Relaxed structures from a DFT study of these cases:
- an O vacancy with 2 N in place of 2 O beside it near the interface of Al2O3 on Si(001)
- an O vacancy near the interface of Al2O3 on Si(001)

They can include metastable forms and reference structures, such as a clean host or a free molecule. Learned potentials proposed many of the starting structures, and made any amorphous part.

A periodic cell (Al54H4N2O90Si104), relaxed in r2SCAN:
254
Lattice="10.8885 0 0 0 10.8885 0 0.0498 0.3116 31.9149" pbc="T T T"
O 1.42 4.217 0.072
O 4.012 7.083 0.12
Si 8.361 2.579 0.545
Si 0.221 5.288 0.539
Si 5.089 5.913 0.534
Si 5.995 10.424 0.493
Si 7.721 8.75 0.643
Si 10.688 0.448 0.669
Si 2.542 3.17 0.71
Si 3.024 8.249 0.723
Si 6.855 1.332 1.839
Si 1.367 6.952 1.818
Si 6.785 6.965 1.847
Si 9.543 4.161 1.884
Si 9.484 9.693 1.873
Si 1.41 1.538 1.975
Si 4.09 4.328 1.986
Si 4.299 9.672 2.003
Si 2.821 0.139 3.239
Si 5.495 2.823 3.157
Si 8.181 5.579 3.17
Si 0.012 8.304 3.176
Si 8.19 0.124 3.346
Si 10.872 2.847 3.331
Si 2.691 5.645 3.318
Si 5.522 8.258 3.379
Si 4.132 1.52 4.606
Si 6.834 4.202 4.551
Si 9.535 6.945 4.569
Si 1.395 9.659 4.557
Si 9.543 1.488 4.69
Si 1.362 4.234 4.652
Si 4.087 6.946 4.681
Si 6.863 9.629 4.712
Si 0.047 0.109 5.971
Si 5.461 0.135 5.997
Si 2.746 2.855 5.976
Si 8.168 2.875 5.988
Si 5.469 5.542 5.957
Si 10.885 5.598 5.981
Si 2.725 8.322 5.987
Si 8.22 8.265 6.024
Si 1.387 1.479 7.345
Si 4.11 4.206 7.332
Si 6.823 6.897 7.349
Si 1.376 6.951 7.346
Si 9.583 9.65 7.349
Si 6.819 1.502 7.353
Si 9.535 4.228 7.353
Si 4.085 9.659 7.363
Si 2.724 0.119 8.73
Si 8.199 0.126 8.686
Si 10.892 2.838 8.701
Si 5.452 2.859 8.706
Si 2.752 5.571 8.681
Si 8.182 5.565 8.735
Si 0.034 8.306 8.719
Si 5.452 8.267 8.705
Si 1.378 4.217 10.032
Si 6.834 9.646 10.035
Si 4.093 1.494 10.052
Si 9.526 1.476 10.092
Si 6.824 4.189 10.086
Si 4.108 6.889 10.093
Si 9.547 6.965 10.063
Si 1.362 9.65 10.117
Si 5.485 0.139 11.371
Si 2.714 2.843 11.393
Si 0.021 5.589 11.381
Si 2.731 8.252 11.435
Si 8.187 8.315 11.435
Si 10.856 0.112 11.485
Si 8.142 2.814 11.472
Si 5.506 5.542 11.476
Si 9.517 4.262 12.719
Si 4.143 9.651 12.681
Si 1.339 1.519 12.777
Si 4.137 4.105 12.767
Si 1.351 6.9 12.81
Si 6.886 6.944 12.827
Si 6.789 1.423 12.867
Si 9.467 9.662 12.899
Si 2.803 5.496 14.047
Si 2.759 10.981 13.992
Si 10.832 2.944 14.086
Si 5.538 8.396 14.086
Si 5.363 2.683 14.248
Si 8.27 5.582 14.209
Si 10.821 8.234 14.194
Si 8.064 10.989 14.36
Si 4.155 6.979 15.262
Si 1.346 9.71 15.331
Si 1.455 4.161 15.422
Si 6.742 4.208 15.419
Si 9.489 1.617 15.544
Si 3.999 1.206 15.636
Si 9.592 6.903 15.753
Si 6.706 9.575 15.805
Si 0.403 0.578 16.52
Si 2.701 8.263 16.524
Si 2.154 2.221 16.619
Si 5.623 5.831 16.649
Si 0.606 5.853 16.794
Si 8.122 3.049 16.887
O 1.667 7.111 17.136
Si 7.921 7.99 17.115
Si 4.968 10.52 17.269
O 6.814 6.751 17.36
O 3.76 9.093 17.64
H 4.796 5.217 17.704
H 10.895 0.214 17.902
O 0.515 5.093 18.237
O 2.271 2.348 18.264
O 8.013 3.414 18.399
O 8.412 8.599 18.513
N 5.323 0.288 18.756
O 1.635 10.029 19.249
Al 1.177 3.628 19.274
N 8.718 0.597 19.385
Al 1.643 0.873 19.365
Al 3.776 8.443 19.424
O 2.617 4.707 19.531
O 5.465 7.784 19.461
Al 6.956 0.834 19.581
O 0.358 2.086 19.63
O 5.531 4.777 19.803
O 7.956 5.689 19.839
Al 1.267 6.055 19.777
O 2.334 7.528 19.847
Al 6.304 6.307 19.889
Al 8.666 9.714 19.929
O 10.783 7.185 20.127
Al 7.488 3.857 20.179
Al 0.912 8.794 20.333
O 6.504 2.334 20.363
Al 4.466 0.224 20.454
O 2.916 1.074 20.549
Al 9.765 1.602 20.495
Al 3.997 4.483 20.556
O 0.446 4.652 20.618
Al 9.148 6.712 20.695
O 4.276 9.406 20.807
O 10.227 9.601 20.75
O 6.882 10.291 20.788
O 9.042 3.186 21.074
O 8.101 8.151 21.115
Al 6.014 8.68 21.098
O 4.177 3.13 21.642
O 6.022 6.778 21.65
O 10.626 0.945 21.938
O 5.061 0.818 22.044
O 3.407 5.554 21.957
Al 2.995 1.855 22.135
Al 5.846 2.541 22.113
O 6.939 4.117 22.054
Al 10.438 4.471 22.108
O 1.413 9.209 22.079
O 9.111 5.726 22.201
O 1.652 3.042 22.432
Al 10.656 10.061 22.465
Al 4.651 6.526 22.715
Al 6.694 10.902 22.775
O 7.358 1.68 22.863
Al 8.363 3.104 22.904
Al 2.208 4.633 22.938
Al 8.243 8.467 22.915
O 6.233 9.088 22.867
O 0.744 5.594 23.055
Al 7.291 5.577 23.119
O 10.033 8.312 23.16
O 8.392 10.238 23.228
O 2.223 0.8 23.323
O 3.983 7.994 23.299
Al 0.486 1.805 23.412
O 10.108 3.165 23.353
Al 2.449 8.833 23.415
O 5.535 5.61 23.908
Al 0.059 7.005 23.933
O 5.333 2.794 23.978
O 7.707 7.138 23.96
O 10.767 10.859 24.186
O 8.018 4.339 24.289
Al 5.024 9.2 24.318
O 3.034 4.22 24.431
O 5.78 10.854 24.487
O 1.483 7.878 24.563
Al 4.795 4.275 24.697
O 3.225 9.742 24.814
Al 9.161 10.519 24.808
Al 2.175 0.474 25.09
Al 5.133 1.449 25.064
O 1.085 2.085 25.24
O 10.291 6.177 25.354
Al 8.913 5.074 25.584
Al 7.44 7.692 25.647
O 3.493 1.613 25.656
O 5.752 8.29 25.671
O 8.586 9.07 25.678
Al 2.355 3.181 25.808
O 8.601 0.625 26.189
Al 2.061 8.495 26.166
O 7.754 6.103 26.44
O 1.439 10.272 26.429
O 4.555 4.397 26.476
O 5.916 2.044 26.552
O 1.878 4.912 26.596
O 9.907 4.243 26.811
O 3.509 7.46 26.759
Al 0.31 5.789 26.916
Al 3.431 5.732 27.05
Al 7.389 1.39 27.168
O 0.852 7.561 27.172
Al 8.265 9.777 27.344
Al 5.22 8.125 27.426
O 2.794 2.898 27.696
Al 4.768 2.891 27.658
O 7.305 8.307 27.678
Al 0.426 10.89 27.738
Al 9.698 3.003 27.992
O 9.965 9.745 27.96
O 7.991 2.667 28.175
Al 7.654 6.607 28.166
O 7.083 10.907 28.209
O 10.644 1.548 28.331
O 5.703 6.569 28.281
O 4.714 9.437 28.392
O 9.482 6.9 28.513
Al 10.682 8.157 28.469
O 0.542 5.259 28.686
O 4.472 1.372 28.766
Al 1.939 4.219 28.778
O 3.354 5.298 28.828
Al 2.742 1.563 28.924
O 5.635 3.796 28.948
O 1.824 10.965 28.932
Al 5.488 10.773 29.111
O 7.994 5.247 29.3
Al 5.03 5.415 29.41
Al 7.315 3.657 29.524
Al 9.847 5.431 29.615
O 9.929 3.534 29.687
O 1.682 2.732 29.847
O 0.58 8.603 29.892
Al 10.896 2.106 30.16
Al 1.422 9.964 30.369
O 5.714 10.922 30.841
O 0.419 0.463 31.027
O 5.524 5.555 31.042
O 7.536 3.171 31.153
O 10.293 6.026 31.181
H 8.187 8.678 31.175
O 2.615 9.626 31.523
H 3.398 2.84 31.551
O 9.781 1.993 31.889

A periodic cell (Al54H4N2O90Si104, charge +2), relaxed in r2SCAN:
254
Lattice="10.8885 0 0 0 10.8885 0 0.0498 0.3116 31.9149" pbc="T T T"
O 1.469 4.232 0.018
O 4.034 7.065 0.106
Si 8.369 2.56 0.542
Si 0.251 5.278 0.521
Si 5.111 5.899 0.53
Si 6.005 10.413 0.485
Si 7.734 8.741 0.626
Si 10.696 0.418 0.676
Si 2.57 3.168 0.691
Si 3.046 8.233 0.705
Si 6.868 1.314 1.837
Si 1.39 6.94 1.805
Si 6.808 6.952 1.833
Si 9.574 4.141 1.864
Si 9.492 9.669 1.874
Si 1.431 1.53 1.952
Si 4.109 4.317 1.982
Si 4.316 9.655 1.992
Si 5.514 2.808 3.148
Si 8.209 5.562 3.149
Si 2.84 0.129 3.221
Si 0.032 8.286 3.166
Si 8.205 0.106 3.343
Si 0.006 2.83 3.319
Si 2.71 5.633 3.309
Si 5.543 8.241 3.366
Si 6.863 4.185 4.532
Si 1.419 9.644 4.538
Si 4.153 1.502 4.593
Si 1.384 4.217 4.64
Si 9.559 6.924 4.553
Si 9.566 1.468 4.678
Si 4.111 6.928 4.669
Si 6.88 9.609 4.704
Si 5.497 5.521 5.939
Si 0.074 0.088 5.957
Si 5.481 0.118 5.986
Si 2.768 2.837 5.963
Si 8.192 2.858 5.974
Si 0.018 5.579 5.969
Si 8.245 8.243 6.009
Si 2.748 8.306 5.971
Si 1.413 1.456 7.33
Si 6.84 1.483 7.341
Si 4.139 4.184 7.314
Si 9.563 4.207 7.34
Si 1.399 6.936 7.328
Si 6.851 6.873 7.331
Si 4.107 9.641 7.349
Si 9.611 9.626 7.331
Si 2.747 0.096 8.721
Si 8.231 0.106 8.665
Si 0.032 2.814 8.688
Si 5.469 2.834 8.701
Si 8.208 5.541 8.722
Si 2.781 5.552 8.657
Si 5.482 8.248 8.682
Si 0.061 8.286 8.71
Si 1.421 4.194 10.007
Si 9.579 6.935 10.049
Si 6.867 9.622 10.008
Si 4.113 1.46 10.053
Si 9.553 1.455 10.074
Si 6.851 4.162 10.068
Si 4.131 6.877 10.063
Si 1.381 9.637 10.11
Si 2.734 2.812 11.398
Si 5.53 5.526 11.447
Si 0.066 5.552 11.357
Si 2.76 8.237 11.418
Si 8.224 8.296 11.415
Si 5.526 10.99 11.36
Si 8.163 2.784 11.459
Si 10.876 10.992 11.485
Si 4.173 4.096 12.741
Si 9.552 4.225 12.683
Si 4.172 9.63 12.669
Si 1.331 1.517 12.803
Si 1.385 6.876 12.777
Si 6.889 6.939 12.788
Si 6.825 1.384 12.859
Si 9.483 9.654 12.886
Si 2.832 5.466 14.029
Si 2.81 10.993 13.974
Si 10.803 2.936 14.15
Si 10.856 8.218 14.143
Si 5.545 8.357 14.095
Si 8.332 5.57 14.151
Si 5.408 2.647 14.255
Si 8.071 10.937 14.388
Si 6.748 4.269 15.235
Si 4.212 6.89 15.269
Si 1.424 9.66 15.258
Si 1.462 4.172 15.405
Si 9.447 1.566 15.622
Si 4.011 1.221 15.661
Si 9.613 6.907 15.688
Si 6.683 9.551 15.819
Si 0.495 0.544 16.423
Si 2.753 8.221 16.505
Si 2.161 2.265 16.62
Si 5.726 5.734 16.673
Si 0.607 5.88 16.739
Si 7.939 7.953 17.044
O 1.675 7.123 17.12
Si 4.935 10.521 17.294
O 6.862 6.712 17.373
O 3.763 9.083 17.637
H 4.903 5.077 17.701
H 0.16 0.186 17.829
Si 8.742 1.995 17.934
O 0.5 5.159 18.195
O 2.173 2.428 18.276
O 8.254 3.413 18.424
O 8.505 8.592 18.399
N 5.207 0.297 18.809
N 8.65 0.819 19.136
O 1.645 10.119 19.244
Al 1.615 0.959 19.313
Al 0.982 3.736 19.31
Al 3.808 8.426 19.405
O 5.5 7.795 19.462
Al 6.816 0.776 19.64
O 0.252 2.112 19.63
O 2.422 4.738 19.713
Al 1.198 6.167 19.739
O 5.376 4.868 19.803
O 2.329 7.587 19.826
O 7.952 5.614 19.894
Al 6.31 6.287 19.945
Al 8.655 9.404 19.939
O 10.778 7.351 20.118
Al 7.636 3.808 20.201
O 6.557 2.362 20.336
Al 0.914 8.906 20.322
Al 4.306 0.253 20.497
O 0.041 4.881 20.5
O 7.093 10.119 20.542
O 2.788 1.14 20.62
Al 9.777 1.547 20.622
Al 3.909 4.524 20.605
Al 9.302 6.467 20.736
O 10.188 9.834 20.683
O 4.251 9.415 20.802
O 8.277 8.001 21.108
Al 5.966 8.713 21.067
O 9.072 3.094 21.166
O 4.128 3.111 21.647
O 6.047 6.849 21.666
O 5.29 0.749 21.889
O 3.454 5.627 21.999
O 10.588 0.97 22.064
Al 2.686 2.129 22.076
Al 5.85 2.543 22.092
O 1.481 3.436 22.135
O 6.95 4.113 22.054
O 1.38 9.299 22.085
Al 10.603 4.404 22.198
O 9.141 5.609 22.315
Al 10.596 10.069 22.506
Al 4.713 6.563 22.753
O 6.248 9.16 22.801
O 7.411 1.694 22.888
Al 8.258 8.425 22.879
Al 6.729 10.948 22.892
Al 8.384 3.139 22.962
Al 2.233 4.804 22.976
O 0.772 5.728 23.049
Al 7.322 5.548 23.157
O 10.049 8.342 23.166
O 8.42 10.218 23.209
O 3.989 8.005 23.325
O 2.072 1.153 23.378
Al 2.451 8.855 23.397
O 10.129 3.162 23.49
Al 0.301 1.705 23.69
O 5.543 5.583 23.922
O 5.334 2.768 23.95
Al 0.05 7.055 23.991
O 7.685 7.147 23.954
O 7.987 4.314 24.345
Al 5.012 9.253 24.287
O 10.718 10.857 24.266
O 3.002 4.11 24.369
O 5.825 10.884 24.511
O 1.491 7.951 24.593
O 3.268 9.963 24.555
Al 4.767 4.241 24.681
Al 9.102 10.492 24.847
Al 2.227 0.522 25.114
Al 5.139 1.47 25.091
O 1.032 2.048 25.436
O 10.273 6.177 25.363
Al 8.897 5.069 25.617
O 5.713 8.319 25.647
O 3.504 1.658 25.703
Al 7.396 7.688 25.654
O 8.548 9.054 25.687
Al 2.323 3.211 25.876
O 8.565 0.628 26.183
Al 1.979 8.431 26.262
O 7.726 6.103 26.44
O 1.51 10.231 26.42
O 4.487 4.378 26.454
O 1.866 4.964 26.485
O 5.916 2.068 26.564
O 9.9 4.238 26.828
O 3.471 7.467 26.763
Al 0.297 5.74 26.93
Al 3.391 5.728 27.072
Al 7.376 1.393 27.191
O 0.792 7.518 27.205
Al 5.197 8.13 27.423
Al 8.239 9.765 27.367
Al 4.732 2.886 27.665
O 7.267 8.294 27.672
Al 0.443 10.88 27.72
O 2.743 2.94 27.759
O 9.965 9.733 27.923
Al 9.703 2.987 28.012
O 7.991 2.662 28.19
Al 7.625 6.591 28.175
O 7.065 10.899 28.214
O 10.632 1.519 28.347
O 5.663 6.558 28.26
O 4.688 9.447 28.373
O 9.447 6.884 28.531
Al 10.634 8.144 28.499
O 0.548 5.222 28.687
O 4.445 1.368 28.753
Al 2.717 1.552 28.948
O 5.609 3.795 28.939
O 3.325 5.305 28.853
O 1.819 10.944 28.923
Al 1.931 4.202 28.963
Al 5.463 10.77 29.116
O 7.972 5.227 29.299
Al 5.015 5.415 29.416
Al 7.285 3.644 29.534
Al 9.827 5.408 29.625
O 9.936 3.519 29.7
O 1.665 2.676 29.924
O 0.564 8.59 29.894
Al 10.861 2.062 30.189
Al 1.422 9.942 30.369
O 5.705 10.924 30.836
O 0.41 0.418 31.033
O 5.543 5.539 31.035
O 7.537 3.149 31.152
O 10.311 6.017 31.171
H 8.206 8.67 31.159
H 3.449 2.853 31.54
O 2.641 9.599 31.492
O 9.784 1.961 31.881

A periodic cell (Al54H4N2O90Si104, charge +4), relaxed in r2SCAN:
254
Lattice="10.8885 0 0 0 10.8885 0 0.0498 0.3116 31.9149" pbc="T T T"
O 9.694 1.662 0.009
O 1.433 4.218 0.093
O 3.998 7.088 0.161
Si 8.343 2.571 0.523
Si 0.222 5.269 0.518
Si 5.076 5.904 0.518
Si 5.984 10.412 0.479
Si 10.67 0.438 0.645
Si 7.713 8.733 0.624
Si 2.558 3.152 0.684
Si 2.994 8.251 0.709
Si 6.832 1.335 1.837
Si 1.346 6.938 1.841
Si 6.779 6.959 1.844
Si 9.528 4.149 1.891
Si 9.473 9.679 1.855
Si 1.408 1.526 1.951
Si 4.084 4.313 1.987
Si 4.285 9.677 2.015
Si 2.801 0.133 3.232
Si 5.492 2.818 3.15
Si 8.171 5.572 3.16
Si 10.881 8.308 3.17
Si 8.185 0.124 3.319
Si 10.886 2.842 3.307
Si 2.688 5.636 3.306
Si 5.495 8.23 3.362
Si 6.828 4.196 4.543
Si 4.126 1.513 4.592
Si 1.357 4.221 4.642
Si 9.528 6.935 4.555
Si 1.385 9.65 4.552
Si 9.535 1.485 4.663
Si 4.072 6.937 4.682
Si 6.848 9.632 4.677
Si 5.463 5.532 5.945
Si 0.04 0.108 5.951
Si 5.453 0.13 5.974
Si 2.742 2.848 5.958
Si 8.169 2.872 5.97
Si 10.88 5.592 5.962
Si 2.712 8.315 5.982
Si 8.205 8.258 5.991
Si 1.381 1.476 7.313
Si 6.821 1.491 7.322
Si 4.103 4.196 7.309
Si 9.536 4.22 7.326
Si 1.365 6.937 7.325
Si 6.811 6.9 7.315
Si 9.564 9.649 7.312
Si 4.086 9.655 7.333
Si 2.723 0.116 8.696
Si 8.191 0.118 8.668
Si 5.45 2.849 8.681
Si 10.895 2.832 8.678
Si 2.744 5.557 8.666
Si 8.178 5.568 8.698
Si 0.017 8.296 8.687
Si 5.453 8.272 8.68
Si 4.097 1.477 10.015
Si 9.533 1.47 10.05
Si 1.38 4.194 10.012
Si 6.823 4.19 10.036
Si 4.104 6.894 10.044
Si 9.529 6.961 10.03
Si 6.83 9.642 10.014
Si 1.363 9.643 10.059
Si 0.018 5.584 11.347
Si 5.479 0.132 11.367
Si 2.72 2.809 11.388
Si 8.149 2.82 11.422
Si 5.497 5.557 11.434
Si 2.733 8.257 11.398
Si 8.177 8.307 11.431
Si 10.87 10.984 11.442
Si 4.158 4.098 12.703
Si 9.518 4.253 12.668
Si 4.136 9.643 12.669
Si 6.802 1.441 12.808
Si 1.359 1.456 12.762
Si 1.352 6.903 12.751
Si 6.851 6.947 12.81
Si 9.492 9.657 12.846
Si 10.841 2.913 14.031
Si 2.81 5.501 13.989
Si 5.488 8.39 14.131
Si 2.753 10.904 14.059
Si 5.414 2.745 14.208
Si 8.248 5.562 14.165
Si 10.845 8.232 14.171
Si 8.121 11.023 14.284
Si 1.489 4.112 15.301
Si 4.106 6.929 15.278
Si 6.784 4.215 15.443
Si 1.36 9.607 15.43
Si 4.009 1.327 15.544
Si 9.531 1.606 15.503
Si 9.578 6.873 15.64
Si 6.794 9.639 15.714
Si 0.399 0.529 16.535
Si 2.123 2.219 16.63
Si 5.633 5.838 16.657
Si 2.602 8.043 16.694
Si 0.491 5.675 16.759
Si 8.222 3.061 16.899
Si 7.961 8.007 17.085
O 6.822 6.83 17.242
O 1.537 6.872 17.231
Si 5.263 10.929 17.163
H 4.885 5.216 17.761
O 3.607 8.697 17.775
H 10.787 0.289 17.913
O 0.18 4.598 17.895
O 2.271 2.362 18.248
O 8.135 3.362 18.418
O 8.5 8.634 18.433
N 5.361 0.443 18.739
O 1.553 10.111 19.221
Al 0.952 3.732 19.262
N 8.796 0.604 19.408
Al 1.665 0.933 19.353
O 5.567 7.715 19.543
Al 3.862 8.329 19.48
Al 7.021 0.848 19.632
O 2.412 4.782 19.604
O 0.381 2.112 19.704
O 5.354 4.83 19.783
O 7.968 5.61 19.861
Al 8.709 9.649 19.928
Al 6.312 6.209 20.034
Al 1.314 6.181 20.133
O 2.377 7.598 20.082
Al 7.678 3.803 20.241
O 10.812 7.304 20.153
O 6.592 2.373 20.353
Al 0.933 8.911 20.38
Al 4.453 0.278 20.49
O 0.12 4.853 20.453
O 2.893 1.089 20.593
Al 9.838 1.563 20.598
Al 3.881 4.487 20.564
O 7.034 10.203 20.624
Al 9.24 6.585 20.727
O 4.377 9.45 20.727
O 10.23 9.684 20.808
O 8.182 8.072 21.098
Al 6.103 8.69 21.062
O 9.144 3.146 21.168
O 4.134 3.108 21.634
O 6.12 6.72 21.756
O 5.275 0.786 21.961
O 6.971 4.11 22.047
O 3.426 5.599 21.967
O 10.61 0.964 22.071
Al 2.722 2.074 22.053
Al 5.864 2.55 22.109
O 1.509 3.387 22.139
Al 10.557 4.381 22.125
O 1.425 9.321 22.134
O 9.149 5.654 22.262
Al 10.63 10.067 22.538
Al 4.695 6.527 22.754
O 6.278 9.128 22.815
Al 6.757 10.94 22.849
O 7.429 1.703 22.9
O 0.79 5.734 22.948
Al 8.273 8.442 22.893
Al 8.394 3.144 22.987
Al 2.228 4.754 22.98
Al 7.292 5.587 23.12
O 10.058 8.334 23.192
O 8.435 10.223 23.233
O 4.017 8 23.292
O 2.098 1.131 23.375
Al 2.483 8.835 23.416
O 10.144 3.182 23.493
Al 0.321 1.71 23.664
O 5.338 2.78 23.952
O 5.523 5.588 23.954
Al 0.076 7.036 23.953
O 7.716 7.148 23.967
O 7.988 4.35 24.322
Al 5.048 9.242 24.275
O 10.74 10.86 24.289
O 2.995 4.144 24.412
O 5.858 10.87 24.503
O 1.522 7.902 24.592
O 3.292 9.926 24.589
Al 4.776 4.238 24.7
Al 9.121 10.49 24.858
Al 2.239 0.497 25.093
Al 5.154 1.452 25.06
O 10.329 6.147 25.335
O 1.041 2.033 25.435
Al 8.912 5.091 25.584
Al 7.416 7.695 25.645
O 3.519 1.64 25.676
O 5.734 8.32 25.658
O 8.576 9.051 25.718
Al 2.344 3.169 25.862
O 8.601 0.616 26.218
Al 1.996 8.421 26.249
O 7.769 6.126 26.449
O 1.525 10.217 26.418
O 4.52 4.372 26.472
O 5.921 2.044 26.553
O 1.881 4.909 26.599
O 9.893 4.261 26.828
O 3.486 7.462 26.761
Al 0.302 5.745 26.925
Al 3.437 5.73 27.065
Al 7.378 1.374 27.18
O 0.802 7.517 27.216
Al 5.216 8.133 27.423
Al 8.262 9.761 27.384
O 2.786 2.894 27.726
Al 4.756 2.87 27.651
O 7.268 8.309 27.71
Al 0.447 10.893 27.672
Al 9.69 2.989 27.976
O 9.991 9.743 27.964
O 7.988 2.65 28.179
Al 7.636 6.606 28.175
O 7.075 10.898 28.233
O 10.657 1.542 28.307
O 5.674 6.548 28.252
O 4.685 9.418 28.413
Al 10.657 8.146 28.518
O 9.442 6.912 28.581
O 0.525 5.234 28.704
O 4.466 1.355 28.767
Al 1.935 4.21 28.798
O 3.339 5.299 28.844
Al 2.741 1.548 28.931
O 5.616 3.777 28.95
O 1.809 10.956 28.923
Al 5.473 10.758 29.101
O 7.967 5.226 29.3
Al 5.023 5.399 29.391
Al 7.297 3.634 29.507
Al 9.815 5.407 29.607
O 9.912 3.502 29.693
O 1.688 2.716 29.879
O 0.577 8.563 29.944
Al 10.904 2.078 30.101
Al 1.404 9.957 30.348
O 5.684 10.908 30.846
O 0.388 0.455 31.013
O 5.504 5.56 31.034
O 7.501 3.167 31.156
O 10.252 5.983 31.2
H 8.176 8.652 31.161
H 3.432 2.844 31.533
O 2.581 9.649 31.55
